Computed values

1. a free-standing (111) film of 2 cation layers cut from monoclinic (P21/c) ZrO2, with 4 H2O taken up on each face per 49 Å² cell: r²SCAN+rVV10 (remark: not checked against measurements) surface stress σs parallel to the 7.33 Å side of the cell (+ tensile, − compressive) 1.31 N/m, transverse surface stress (90° to the 7.33 Å cell axis, tensile > 0) -0.37 N/m, abs. shear surface stress (along the 7.33 Å cell axis) 0.35 N/m